{"compound": "MnFe2Al3", "system": "film, in (101) orientation,, about 8 Å thick ({310} on the underlying cubic axes), with Ga for the outermost Al", "method": "DFT (PBEsol)", "E_vac − EF [eV]": 4.32}
{"compound": "β-rubidium silanide", "method": "DFT (PBEsol)", "transverse elastic wave velocity in the polycrystal [km/s]": 1.820, "Debye temperature (elastic) [K]": 233.2}
{"compound": "Pt2Ni3Al5", "space_group": "P4/mmm", "system": "(110) slab, 8.3 Å film", "method": "PBEsol+DMFT", "calculated energy gap [eV]": 0.00}
{"compound": "YPt2Cu2", "space_group": "I4/mmm", "system": "(100) slab, 3.7 Å film", "method": "HSE12s", "calculated energy gap [eV]": 0.00}
{"compound": "SnTiNb2S8", "system": "neutral V_S center (site 6 of 8) in a sheet, 36-atom cell", "method": "HSE06 hybrid DFT", "electronic DOS in a window of about ±0.4 eV centered on the Fermi energy [states/eV per atom]": 0.166}
{"compound": "ordered InAs0.5Sb0.5", "space_group": "P4/nmm", "system": "(100) slab, 11.3 Å film", "method": "r2SCAN meta-GGA", "electronic DOS in a window of about ±0.2 eV centered on the Fermi energy [states/eV per atom]": 0.401}
{"compound": "CdHg2Te3", "space_group": "F222", "system": "(110) slab, 6.0 Å film", "method": "HSE06 hybrid DFT", "calculated minimum direct band gap [eV]": 1.828}
{"compound": "Sb2SSeI2", "space_group": "Pm", "system": "two-dimensional crystal, 3 layers", "method": "PBEsol+D3(BJ)", "remark": "doubtful", "electron affinity χ [eV]": 4.60}
{"compound": "La5As3PSb", "space_group": "Cm", "method": "MACE-MPA-0 (machine-learned potential)", "transverse elastic wave velocity in the polycrystal [km/s]": 2.607, "Debye temperature (elastic) [K]": 275.3}
{"compound": "FeAlSi", "space_group": "I4mm", "system": "Pb_Al center, 1 in 9", "method": "DFT (PBEsol)", "electronic DOS in a window of about ±0.4 eV centered on the Fermi energy [states/eV per atom]": 0.423, "spin polarization near EF [%]": -12.34, "net spin magnetization integrated over the cell [Bohr magnetons]": 9.124, "largest on-site spin moment [Bohr magnetons]": 1.262}
{"compound": "osmium disilicide", "space_group": "Cmce", "system": "Ru_Os center (site 2 of 2), 1 in 8", "method": "r²SCAN+rVV10", "remark": "doubtful: it includes the strain energy of another functional's geometry", "substitution energy E_sub [eV]": -0.27}
{"compound": "fergusonite LuNbO4", "space_group": "C2/c", "system": "Mn substituting for Nb, 1 in 4", "method": "rev-vdW-DF2", "remark": "doubtful: it includes the strain energy of another functional's geometry", "substitution energy E_sub [eV]": 5.25}
{"compound": "CoCu3Al6", "space_group": "P3m1", "system": "Si_Al center (site 6 of 6), 1 in 18", "method": "AM05", "electronic DOS in a window of about ±0.4 eV centered on the Fermi energy [states/eV per atom]": 0.239}
{"compound": "Rb2PdH2", "space_group": "I4/mmm", "method": "PET-OMat-S (machine-learned potential)", "single-crystal elastic constant C44 [GPa]": 4.55, "Poisson's ratio from the Hill-averaged bulk and shear moduli": 0.260, "longitudinal acoustic velocity (polycrystalline average) [km/s]": 2.507, "transverse elastic wave velocity in the polycrystal [km/s]": 1.429, "Debye temperature (elastic) [K]": 162.8}
{"compound": "AgCu3Al12", "space_group": "Fmmm", "system": "Li_Cu center (next to 4 Ag and 8 Al), 1 in 6", "method": "r2SCAN meta-GGA", "cell length a [angstrom]": 5.583, "length of lattice vector b [angstrom]": 5.581, "cell length c [angstrom]": 31.03, "mean dopant-site bond length (CN = 12) [angstrom]": 2.780, "ΔV_atom/V_atom [%]": 0.617}
{"compound": "MgZn2WN4", "space_group": "I-42m", "system": "(100) slab, 9.4 Å film", "method": "r2SCAN meta-GGA", "surface energy per unit area [J/m²]": 2.35}
{"compound": "RhPdAs", "space_group": "P-62m", "method": "MACE-MPA-0 (machine-learned potential)", "single-crystal elastic constant C44 [GPa]": 52.17, "Poisson's ratio from the Hill-averaged bulk and shear moduli": 0.398, "longitudinal acoustic velocity (polycrystalline average) [km/s]": 4.816, "transverse elastic wave velocity in the polycrystal [km/s]": 1.986, "Debye temperature (elastic) [K]": 269.9}
{"compound": "TaCu2Al", "space_group": "P4mm", "system": "(110) slab, 6.0 Å film", "method": "r²SCAN+SOC", "electronic DOS in a window of about ±0.2 eV centered on the Fermi energy [states/eV per atom]": 0.594}
{"compound": "Mn2Fe2Co", "space_group": "R-3m", "method": "DFT (PBEsol)", "frequency of the lowest Γ-point optical mode (negative values denote imaginary frequencies) [1/cm]": 106.0}
{"compound": "IrRhZn4Si2", "space_group": "P-6m2", "method": "r2SCAN meta-GGA", "formation enthalpy [eV/atom]": -0.44}
{"compound": "Cs2AgCl", "space_group": "Cmcm", "system": "(001) slab, 14.6 Å film", "method": "AM05", "remark": "doubtful: it includes the strain energy of another functional's geometry", "surface energy per unit area [J/m²]": 0.23}
{"compound": "Sb3Te2", "space_group": "R-3m", "system": "I_Te center, 1 in 26", "method": "r2SCAN meta-GGA", "substitution energy E_sub [eV]": -0.70}
{"compound": "CoCu5", "space_group": "Pm", "method": "DFT (PBEsol)", "electronic DOS in a window of about ±0.4 eV centered on the Fermi energy [states/eV per atom]": 0.653, "spin polarization near EF [%]": -44.45, "Hill shear modulus [GPa]": 63.04, "VRH-averaged elastic modulus E [GPa]": 169.0, "largest on-site spin moment [Bohr magnetons]": 1.425, "Poisson's ratio from the Hill-averaged bulk and shear moduli": 0.340}
{"compound": "Cr4AuGeC2", "space_group": "P-6m2", "system": "(11-20) surface, 5.8 Å film", "method": "DFT (PBEsol)", "surface energy per unit area [J/m²]": 2.49}
{"compound": "D022 niobium trialuminide", "space_group": "I4/mmm", "system": "Fe_Al center (site 2 of 2), 1 in 27", "method": "HSE06 hybrid DFT", "electronic DOS in a window of about ±0.4 eV centered on the Fermi energy [states/eV per atom]": 0.160, "spin polarization near EF [%]": -5.97, "net spin magnetization integrated over the cell [Bohr magnetons]": 4.656, "largest on-site spin moment [Bohr magnetons]": 3.404}
{"compound": "CsRbHOCl", "space_group": "Cm", "system": "(010) slab, 8.6 Å film", "method": "HSEsol", "calculated energy gap [eV]": 4.09}
{"compound": "MgGe2I6", "space_group": "C2/m", "system": "two-dimensional crystal, 2 layers", "method": "rVV10", "cleaving energy [J/m²]": 0.28}
{"compound": "InAl3P2Sb2", "space_group": "R3m", "system": "(11-20) slab, 10.5 Å film", "method": "PBEsol+D3", "remark": "doubtful: it includes the strain energy of another functional's geometry", "surface energy per unit area [J/m²]": 0.78}
{"compound": "Sc3IrO", "space_group": "R-3c", "method": "r2SCAN meta-GGA", "electronic DOS in a window of about ±0.2 eV centered on the Fermi energy [states/eV per atom]": 0.948}
{"compound": "Mg4IrCu", "space_group": "P4/mmm", "system": "neutral Cu_Mg center (13-fold site), 24-atom cell, from the pure elements", "method": "optB88-vdW", "remark": "doubtful: it includes the strain energy of another functional's geometry", "formation energy E_f [eV]": 0.60}
{"compound": "Sc4IrPt2Zn", "space_group": "R-3m", "method": "r2SCAN meta-GGA", "electronic DOS in a window of about ±0.4 eV centered on the Fermi energy [states/eV per atom]": 0.508}
{"compound": "Ag8Al", "space_group": "I4/mmm", "system": "(001) surface, 4.1 Å film", "method": "HISS", "remark": "doubtful: the k-mesh, or the interpolation on it, may be too coarse", "electronic DOS in a window of about ±0.2 eV centered on the Fermi energy [states/eV per atom]": 0.191}